DFT results

Q: What does PBE0-D3(BJ) give for gaseous TiCpH(NMe2)2?
A: The atoms-in-molecules (AIM) charge of the central Ti atom is 1.94 e.